We ran PBE0-D3(BJ)//ωB97X-D3(BJ) on the gas-phase dissociative ionization e⁻ + GaEt2Cl → GaEt2⁺ + Cl + 2 e⁻ (remark: not checked against measurements) and found that its thermochemical threshold energy at 0 K is 10.42 eV. When the reaction O-H* + Mo(C6H6)2 → O-Mo(C6H6)(C6H6·H)* on Cu2O(100) with 5.6 bridging OH per nm² (a model of copper's native oxide) (1.43 nm² cell, gas at 10 Pa) is calculated with transition-state theory on optB88-vdW//r²SCAN+rVV10 (remark: r2SCAN+rVV10 missed its lab check on sticking probabilities; a lower path may exist; a structure isn't fully relaxed; the product can fall back, so it assumes a further step that takes 1 s; with estimated vibrations), the log10 of the net rate per site in s⁻¹, ignoring competing reactions (150 °C) is -11.2, the log10 of the net rate per site in s⁻¹, ignoring competing reactions (250 °C) is -11.4, the log10 of the net rate per site in s⁻¹, ignoring competing reactions (350 °C) is -11.5 and the log10 of the net rate per site in s⁻¹, ignoring competing reactions (450 °C) is -11.6. We ran a mean-field microkinetic model on rev-vdW-DF2 (worse than guessing on published processes) on thermal ALD Ru (substrate: Ru(10-15), precursor: Ru(EtCp)2, first reactant: O3, second reactant: H2) (doses: 10 Pa for 2 s then 100 Pa for 10 s then 100 Pa for 10 s, with 5 s purges) (remark: this model missed its lab check; every site acts as a step edge in the model; the precursor already loosens a ligand as it lands; the model has no sink for the precursor's carbon, so any that stays limits growth; the precursor may go on decomposing, so the real window may end far lower; the film may be impure) and found that its lowest temperature of the ALD window (scanned from 50 to 400 °C) is 175 °C. When Hf on Al's site in α-Al2O3 [R-3c] (net spin 0 μB at charge +1 and 1 μB at charge 0) is calculated with DFT-HSE06 (remark: from an extrapolated curve; such barriers missed their lab check, and real ones can be far lower), the classical capture barrier from the configuration-coordinate curves (electron capture at charge +1) is 0.01 eV. When Gd–Sc co-doped polar o-phase HfO2 (Pca2_1) with Gd on 6.25% and Sc on 6.25% of cation sites, compensated by vacancies on 3.12% of O sites (stress-free, Hf28Gd2Sc2O62 SQS supercell, one configuration) is calculated with DFT-PBEsol, the mean static permittivity (at fixed strain) is 22.5, the static permittivity along the long axis a (at fixed strain) is 20.1, the static permittivity along b (at fixed strain) is 23.3 and the static permittivity along the polar axis c (at fixed strain) is 24.0. We ran DFT-r2SCAN on an O atom (neighbours Zn at 1.94 Å (which has 4 O), Zn at 1.95 Å (4 O), In at 2.10 Å (5 O), In at 2.38 Å (6 O); 2.38 Å from the defect) at interstitial H (charge 0; as H on metal; nearest metals Zn at 2.0 Å, In at 2.2 Å, Zn at 2.6 Å, In at 2.8 Å and In at 3.1 Å) in a-InGaZnO (In:Ga:Zn = 4:1:1) (remark: a learned potential made the glass; the structure isn't a minimum in HSE06; this form is never the stable one in HSE06) and found that its isotropic ¹⁷O hyperfine coupling is -17.9 MHz, its principal ¹⁷O hyperfine value (smallest in size) is 0.6 MHz, its principal ¹⁷O hyperfine value (middle in size) is 0.6 MHz and its principal ¹⁷O hyperfine value (largest in size) is -54.8 MHz. We ran harmonic transition-state theory on optB88-vdW//rev-vdW-DF2 on the reaction Al(C2H5)2(EtCp)* → Al(C2H5)(EtCp)* + C2H5* on Al/Ir-terminated IrAl(110) (remark: the same calculation in rev-vdW-DF2 missed its lab check on barriers) and found that its log10 of the forward rate constant in s⁻¹ (200 °C) is 7.8, its log10 of the forward rate constant in s⁻¹ (300 °C) is 8.8, its log10 of the forward rate constant in s⁻¹ (400 °C) is 9.5, its log10 of the backward rate constant in s⁻¹ (300 °C, per site at unit coverages) is 5.8 and its log10 of the reaction probability per collision from the gas (300 °C) is 0.0. We ran r²SCAN + defect scattering theory on Co_Al in Al [Fm-3m, #225] and found that its residual resistivity in the dilute limit is 3.90 μΩ cm per at.%. We ran DFT-PBEsol on a nearest-neighbor Be_Ga–V_Ga pair in β-Ga2O3 [C2/m, #12] (in the most stable geometry along its diffusion pathway) (remark: the pair may not be bound; a rival form or path lies close; not checked against measurements) and found that its relaxation volume (charge -4, Fermi level at the valence band top) is -1.7 Å³ and its relaxation volume (charge -4, Fermi level at the conduction band bottom) is -30.9 Å³. When wurtzite Al0.67Sc0.33N with Ca on 8.33% of the cation sites and Hf on 8.33% of the cation sites (stress-free, one quasi-random Al24Sc16Hf4Ca4N48 cell, single domain) is calculated with DFT-r2SCAN (remark: not checked against measurements), the piezoelectric constant e31 is -0.72 C/m², the piezoelectric constant e15 is -0.19 C/m² and the piezoelectric constant e31,f of a clamped film is -3.24 C/m². When the gas-phase dissociative ionization e⁻ + As(OEt)3 → As(OEt)2⁺ + OEt + 2 e⁻ is calculated with r²SCAN-D4//ωB97X-D3(BJ) (remark: not checked against measurements; a structure keeps a stray imaginary mode), the thermochemical threshold energy at 0 K is 9.80 eV. When rutile TiO2 with 2 Ti replaced by Al and 1 oxygen vacancy in a supercell of 8 formula units (most stable configuration found, (110)-oriented film, +2% in-plane biaxial strain, Cm symmetry, axes of the ideal rutile cell, a ≤ b, monodomain, fixed strain, 0 K) is calculated with r²SCAN+rVV10 with its own Born charges and ε∞ (remark: this method missed its lab check; the cell is polar, so this may be a frozen ferroelectric's response; undoped rutile TiO2 comes out much too soft), the static permittivity along a is 42.2, the static permittivity along b is 42.2 and the static permittivity along c is 74.5. When the gas-phase dissociation GaMe3(CO)⁺ → GaMe3 + CO⁺ is calculated with ωB97M-V//ωB97X-D3(BJ) (remark: not checked against measurements), the dissociation energy at 0 K is 6.00 eV. We ran HISS on N_O in amorphous In-Ga-Zn-O (In:Ga:Zn = 1:4:1) (O site, originally CN = 3 with r(O–Ga) = 1.87, 2.10 Å and r(O–In) = 2.18 Å) (remark: a learned potential made the glass; not checked against measurements, and a related check on crystals missed; one site in one model) and found that its reaction energy of filling the O vacancy (negative if favourable) (from ½N2, charge 0 when empty and -1 when filled, Fermi level at the conduction band minimum) is -0.23 eV and its reaction energy of filling the O vacancy (negative if favourable) (from ½N2, charge +2 when empty and -1 when filled, Fermi level at the conduction band minimum) is -0.04 eV. We ran transition-state theory on optB88-vdW//r²SCAN+rVV10 on tetrakis(dimethylamido)hafnium adsorbed on a full inhibitor layer of 2,2,6,6-tetramethyl-3,5-heptanedione (enol) (bound by Hthd + OH* → C11H19O2* + H2O; 1.4 per nm²), less one molecule per cell, on a-SiO2 (4.1 OH/nm²) (1.45 nm² surface unit cell) (remark: not checked against measurements; one patch of a glass that a learned potential made; the slab has a lower form; with estimated vibrations) and found that its Arrhenius activation energy of molecular desorption (250 °C) is 1.32 eV, its log10 of the rate constant of molecular desorption in s⁻¹ (150 °C) is 6.6, its log10 of the rate constant of molecular desorption in s⁻¹ (250 °C) is 9.6 and its log10 of the rate constant of molecular desorption in s⁻¹ (350 °C) is 11.6. When the Ru surface vacancy on CsCl-structured RuSi(211) with mixed Ru–Si termination (unreconstructed) is calculated with RPBE (remark: the same calculation in r2SCAN missed its lab check on pure metals' adatoms; this ideal face wouldn't be stable in equilibrium), the migration barrier (along [01-1]) is 2.02 eV. We ran DFT-r2SCAN on an O atom (bonded to 2 In and 1 Ga; 3.42 Å from the defect) at an O vacancy holding one H (charge +1; as H on metal; the missing O was bonded to 3 In and 1 Zn; nearest metals Zn at 1.9 Å, In at 2.1 Å, In at 2.5 Å, In at 2.6 Å and Zn at 3.5 Å) in a-InGaZnO (In:Ga:Zn = 2:1:1) (remark: not checked against measurements; a learned potential made the glass; without the cell's charged background, about 0.2 eV higher per unit of positive charge; with the core hole its sign may differ) and found that its initial-state O 1s binding-energy shift (relative to its element's mean in the defect-free film) is 0.04 eV and its initial-state O 1s binding-energy shift (relative to the same atom without the defect) is 0.16 eV. We ran DFT-HSE06 on Bi on Te's site in 2H-MoTe2 [P63/mmc] and found that its distance from the Bi atom to its nearest neighbour, Mo (charge 0) is 2.81 Å and its displacement of the Bi atom from the lattice site (charge 0) is 0.21 Å. We ran DFT-HSE06 on interstitial Ru in HfO2 [Pca21] (remark: a lower state may be missing; a charge may not be stable; this method missed its lab check on levels) and found that its zero phonon line (hole capture at charge +1) is 3.65 eV, its relaxation energy (hole capture at charge +1) is 1.84 eV, its mean phonon energy (hole capture at charge +1) is 49 meV, its lower bound on the Huang Rhys factor (hole capture at charge +1) is 37.4, its classical barrier to nonradiative capture (hole capture at charge +1) is 0.44 eV and its emission peak if radiative (hole capture at charge +1) is 1.81 eV. We ran r²SCAN + T-matrix and Boltzmann transport on the indium monovacancy (V_In) in bixbyite In2O3 (In position of site symmetry C2, defect charge -3, defect density 1E20/cm³, electron-phonon scattering not included) (remark: this method missed its lab check on dopants that give free carriers; the defect's scattering is probably a little low; the change in the bonds probably reaches beyond the atoms calculated; a lower structure may have been missed; this charge state may not be the stable one) and found that its mean phonon-defect scattering rate (0.5 THz) is 0.15 ns⁻¹, its mean phonon-defect scattering rate (1 THz) is 2.3 ns⁻¹, its mean phonon-defect scattering rate (1.5 THz) is 12 ns⁻¹, its mean phonon-defect scattering rate (2 THz) is 37 ns⁻¹, its mean phonon-defect scattering rate (3 THz) is 94 ns⁻¹ and its mean phonon-defect scattering rate (4 THz) is 110 ns⁻¹. When the gas-phase dissociation InMe2(OtBu) → InMe(OtBu) + CH3 is calculated with r²SCAN-D4//ωB97X-D3(BJ) (remark: not checked against measurements), the bond dissociation energy at 0 K is 2.30 eV. We ran HSE06 on r²SCAN geometries on a Zn atom (bonded to 4 O; 2.57 Å from the defect) at interstitial H (charge +1; as a hydroxyl; nearest metals Zn at 2.4 Å, Zn at 2.5 Å, Zn at 2.6 Å, Ga at 2.6 Å and In at 2.6 Å) in amorphous phase of InGaZnO4 (270 K/ps quench) (remark: such values missed their lab check; a learned potential made the glass) and found that its quadrupole coupling C_Q of ⁶⁷Zn is -18.0 MHz. We ran transition-state theory on r²SCAN+rVV10 on the reaction AlMe3 → AlMe2* + Me* (AlMe3 = trimethylaluminium) at a full inhibitor layer of (dimethylamino)trimethylsilane (bound by SiMe3(NMe2) → SiC5H14N* + ½ H2; 2.0 per nm²) on clean W(110) (cell footprint 1.48 nm², gas pressure set to 10 Pa) (remark: not checked against measurements; the product can fall back, so it assumes a further step that takes 1 s; with estimated vibrations) and found that its log10 of the net rate per site in s⁻¹, ignoring competing reactions (150 °C) is 4.0, its log10 of the net rate per site in s⁻¹, ignoring competing reactions (250 °C) is 0.5 and its log10 of the net rate per site in s⁻¹, ignoring competing reactions (350 °C) is -2.0. We ran LAK + Boltzmann transport with a constant relaxation time on CdCu2Zr [Fm-3m, #225] (r²SCAN geometry) (remark: the same calculation in r2SCAN missed its lab check on Hall coefficients for a constant mean free path) and found that its ordinary weak-field Hall coefficient at 295 K (negative if electron-like) is 0.933 ×10⁻¹⁰ m³/C. We ran harmonic transition-state theory on r²SCAN+rVV10//rev-vdW-DF2 on the reaction cyclo[CH(SiCl2)CHCHCHCH]* → (Cp)* + SiCl2* on Si-terminated tetragonal MoSi2(112) (remark: the same calculation in rev-vdW-DF2 missed its lab check on barriers; the surface itself rearranges) and found that its log10 of the forward rate constant in s⁻¹ (200 °C) is -0.3, its log10 of the forward rate constant in s⁻¹ (300 °C) is 2.2, its log10 of the forward rate constant in s⁻¹ (400 °C) is 4.0 and its log10 of the backward rate constant in s⁻¹ (300 °C, per site at unit coverages) is 6.4. When Be on Cd's site at the I2 stacking fault on (0001) in CdS [P63mc] (charge 0) is calculated with DFT-r2SCAN (remark: not checked against measurements), the segregation energy (on the site nearest the fault plane, negative if bound) is -0.006 eV, the segregation energy (on the lowest site near the fault, negative if bound) is -0.015 eV and the change in the fault energy per 1% of sites (estimated for a dilute random solution) is -0.6 mJ/m². When a vacancy of O next to interstitial H in HfSiO4 [I41/amd] (charge 0, spin 1/2, about Cs symmetry, nucleus: H with 1 Si at 1.47 Å and 1 Hf at 2.33 Å, part of the defect, 2.8 Å from the atom with the most spin) is calculated with DFT-HSE06 (remark: this charge is never the stable one), the principal ¹H hyperfine value (smallest in size) is 11.5 MHz, the principal ¹H hyperfine value (middle in size) is -35.7 MHz and the principal ¹H hyperfine value (largest in size) is -41.5 MHz. We ran LAK on r²SCAN geometries on an O atom (bonded to 1 In, 1 Ga and 1 Zn; 3.23 Å from the defect) at interstitial H (charge -1; as H on metal; nearest metals Ga at 1.6 Å, Ga at 2.4 Å, Zn at 2.4 Å, Zn at 2.9 Å and In at 3.2 Å) in a-InGaZnO (In:Ga:Zn = 5:1:6) (remark: such values missed their lab check; a learned potential made the glass; usually not the lowest form at this charge) and found that its quadrupole coupling C_Q of ¹⁷O is 4.54 MHz. We ran PBEsol + spin-orbit coupling + Landauer transport on the hcp Os(0001) / bcc W(110) junction (listed from the bottom up, matched at 15:14 surface cells, strained by up to 1%, each crystal's close-packed rows turned from the last one's by 11°) (remark: the same calculation in r2SCAN missed its lab check; an idealized interface) and found that its specific resistance is 1.35 fΩ m², its mean electron reflection probability (incident from the lower Os) is 69.3 %, its mean electron reflection probability (incident from the upper W) is 44.8 % and its Landauer conductance per area is 0.4214 ×10¹⁵ S/m². We ran RPBE on rescaled r²SCAN geometries on a freestanding [100]-oriented nanowire, 0.75 nm in diameter, of Mo [Im-3m, #229] (9 atoms in one repeat length) (remark: functionals differ widely on its moments) and found that its largest atomic magnetic moment is 0.00 μB. When an O atom (bonded to 2 In and 1 Ga at 1.86 to 2.27 Å) in amorphous In-Ga-Zn oxide (In:Ga:Zn = 1:3:2) (defect-free, quenched sample 5) is calculated with r²SCAN with semicore states (remark: such values missed their lab check; a learned potential made the glass), the quadrupole coupling C_Q of ¹⁷O is 4.51 MHz. We ran DFT-r2SCAN on substitutional B on the Si site at the 90° Shockley partial dislocation in Si [Fd-3m, #227] (Burgers vector 1/6⟨112⟩, line along ⟨110⟩, glide plane (111), core structure: glide set, with the double-period reconstruction, one defect per 15.4 Å of line) (remark: this method missed its lab check) and found that its binding energy to the dislocation (positive if they attract, Fermi level 0.07 eV above the valence band) is 0.40 eV and its binding energy to the dislocation (positive if they attract, Fermi level 0.59 eV above the valence band) is 0.40 eV.